Simulation summary

## Hf2ZrGa3 (Cmmm), +2.25% biaxial strain in the (001) plane
HISS results
density of states within about 0.2 eV of the Fermi level: 0.531 states/eV per atom
energy relative to the unstrained cell: 12.02 meV/atom
mean in-plane stress, positive in tension: 4.453 GPa

## SnSi2 (I-4m2)
PBEsol on HSE06 bands + spin-orbit coupling results
hole mobility at 300 K (mean over directions): 3855 cm²/(V s)
hole mobility at 300 K (in the basal plane): 4055 cm²/(V s)
hole mobility at 300 K (in the strained plane, on average): 4055 cm²/(V s)

## RhVSb (F-43m), at 2.5 GPa
HSE06 results
magnetic moment: 0.49 μB/atom

## MgZrZn (P4/nmm), +3.6% biaxial strain in the (001) plane
PET-MAD-S 1.6 (machine-learned potential) results
energy relative to the unstrained cell: 10.93 meV/atom
mean in-plane stress, positive in tension: 2.130 GPa

## In4GeO8 (C2/m)
r²SCAN results
remark: doubtful
hole mass (harmonic mean over directions): 5.428 m_e

## PdSrP (P6_3/mmc)
r²SCAN results
remark: doubtful
Drude plasma energy (along c): 0.874 eV
resistivity times mean free path, ρλ (along c): 168.1 10⁻¹⁶ Ω m²

## MgZnO2 (C2/m), -2% uniaxial strain along [010]
HSEsol results
computed band gap: 3.93 eV
measured: Mg0.5Zn0.5O (alloy): band gap = 4.5 eV (film)

## Al5P2As3 (Imm2)
PET-OMat-S+D3(BJ) (machine-learned potential) results
volume: 21.7 Å³/atom

## HgBeS2 (Cm)
DD-RSH-CAM results
computed smallest direct gap: 2.479 eV

## GaZnCuTi (Pmmm)
HSE06 results
density of states within about 0.2 eV of the Fermi level: 0.531 states/eV per atom
mean Fermi velocity: 4.655 10⁵ m/s

## Al4P3As (P-4m2), -0.8% uniaxial strain along [100]
PBEsol results
remark: without LO-TO splitting
highest zone-center phonon: 461 cm-1

## WMoSSe3 (P3m1)
GFN1-xTB (tight binding) results
remark: doubtful: it relaxed to a cell whose proportions differ from the given one's by over 8%
computed band gap: 0.85 eV